Simulation summary

| Compound | Space group | System | Theory | Remark | Result |
|---|---|---|---|---|---|
| AgAuAl2O4 | P-6m2 | (11-20) surface, 7.2 Å film | SevenNet-l3i5 (machine-learned potential) | - | surface formation energy 1.11 J m-2 |
| HfCrFeAl | F-43m, #216 | Zn-on-Fe substitution, 1 of 8 replaced | r²SCAN | - | a 6.198 Å; average of the 8 shortest interatomic distances from the doping site 2.763 Å; relative change in mean atomic volume 1.193 % |
| ordered Ba0.5Ca0.5ZnGa | P-3m1, #164 | Tl-on-Ga substitution, 1 of 8 replaced | BEEF-vdW | - | N(E) within ~0.4 eV of EF 0.531 states/eV per atom |
| Ba2FeNbO6 | Fm-3m, #225 | - | LDA | not the ground state | maximum local spin moment 3.731 μB |
| YTaN2 | P6_3/mmc, #194 | La-on-Y substitution, 1 of 8 replaced | GGA-PBEsol | - | N(E) within ~0.4 eV of EF 0.069 states/eV per atom |
| V4Ni5 | I4/mmm, #139 | Cu-on-Ni substitution (next to 8 Ni and 4 V), 1 of 15 replaced | BEEF-vdW | doubtful: it includes the strain energy of another functional's geometry | substitution energy E_sub 0.45 eV |
| SnSe5 | C2/m, #12 | Pb-on-Sn substitution, 1 of 6 replaced | PET-OMat-S (machine-learned potential) | doubtful: it includes the strain energy of another functional's geometry | substitution energy E_sub 0.95 eV |
| Ca8Zn6CdIn | Cmmm | - | r²SCAN | - | volume per atom 25.4 Å^3/atom |
| NbW3S6Se2 | Imm2, #44 | - | HSE06+D3(BJ) | doubtful | N(E) within ~0.4 eV of EF 0.197 states/eV per atom |
| ordered Mn3Ge0.5Si0.5 | P4/mmm, #123 | neutral Si on the Mn site (next to 8 Mn and 4 Si), cell size N_atoms = 32 | r²SCAN | doubtful: the cells may be in different spin or electronic states, so their differences needn't come from the stated change | mean radial displacement of the defect's first coordination shell (positive outward) -0.025 Å; greatest distance moved by any host atom 0.097 Å |
| In2AlAs2Sb | P1, #1 | neutral vacant In site (site 2 of 4), 24-atom supercell, referenced to the pure elements | MACE-MPA-0 (machine-learned potential) | - | E_f 1.52 eV |
| YPd4Ga8 | C2/m, #12 | neutral vacant Pd site, cell size N_atoms = 26 | rMS-RPBEl | - | N(E) within ~0.4 eV of EF 0.328 states/eV per atom |